anatase titania [I41/amd], Mn interstitial (Mn_i) / r²SCAN with HSE06 band edges (remark: a lower state may be missing; a further charge may be stable) / minimum stable charge state: 1 e
amorphous SiO2 with 1.4 free OH per nm², etch step (*O)3SiF + HCl(g) → (*O)2SiClF + *OH (HCl breaking the Si-O back bond), at the Si that starts bonded to F at 1.58, O at 1.62, O at 1.64 and O at 1.66 Å, whose 1.66 Å bond breaks, 1.45 nm² cell / transition-state theory on HSE06-D3(BJ)//r²SCAN+rVV10 with a CCSD(T) cluster correction (remark: r2SCAN+rVV10 missed its lab check on barriers; one patch of a glass that a learned potential made; one site of one small amorphous model; the surface is metastable, as it has a lower form) / log10 reaction rate (s⁻¹ per free site, from gas, 1 Torr, 25 °C): -11.8 / log10 reaction rate (s⁻¹ per free site, from gas, 1 Torr, 250 °C): -5.8 / log10 reaction rate (s⁻¹ per free site, from gas, 1 Torr, 600 °C): -2.5 / log10 k (k in s⁻¹, reaction from the adsorbed state, 25 °C): -6.8 / log10 k (k in s⁻¹, reaction from the adsorbed state, 250 °C): 1.0 / log10 k (k in s⁻¹, reaction from the adsorbed state, 600 °C): 5.1